* rock-salt EuTe [Fm-3m]: DFT (r2SCAN) Eu spin moment 6.86 Bohr magnetons [experiment: ordered moment = 6.94 μB (NaCl type, for Eu, extrapolated to 0 K)]
* Eu₃In₂P₄ [Pnnm]: r2SCAN+D4 Eu spin moment 6.81 Bohr magnetons
* europium oxysulfate [C2/c]: DFT-PBE Eu spin moment 6.04 Bohr magnetons, O spin moment 0.25 Bohr magnetons
* EuOs₄Sb₁₂ [Im3̄]: HSEsol Eu spin moment 6.96 Bohr magnetons, Os spin moment 0.00 Bohr magnetons
* Eu₃Sb₄S₉ [Pnma]: r2SCAN0 Eu spin moment 6.93 Bohr magnetons
* cubic perovskite europium(II) titanate: vdW-DF3-opt2 Eu spin moment 6.61 Bohr magnetons
* double perovskite Ba₂EuSbO₆: r2SCAN+D4 Eu spin moment 5.89 Bohr magnetons
* EuIrGe₃ [I4mm]: DFT-PBEsol Eu spin moment 6.67 Bohr magnetons
* EuMnO3 [Pnma]: rev-vdW-DF2 Eu spin moment 6.27 Bohr magnetons, Mn spin moment 2.67 Bohr magnetons
* EuRu₄Sb₁₂ [Im3̄]: HSE06+D3 Eu spin moment 6.96 Bohr magnetons
* europium diselenide [I4/mcm]: DFT (r2SCAN) Eu spin moment 6.81 Bohr magnetons
* rock-salt europous oxide: PBE0 Eu spin moment 6.78 Bohr magnetons [experiment: ordered moment = 6.9 μB (rock salt, for Eu)]
* KEuSiS4 [P21]: optB88-vdW Eu spin moment 6.39 Bohr magnetons
* KEuGeS4 [P21]: vdW-DF2 Eu spin moment 6.42 Bohr magnetons
* europium(III) tungstate [C2/c]: DFT-PBEsol Eu spin moment 5.97 Bohr magnetons
* EuZnGeS₄ [Fddd]: DFT (r2SCAN) Eu spin moment 6.83 Bohr magnetons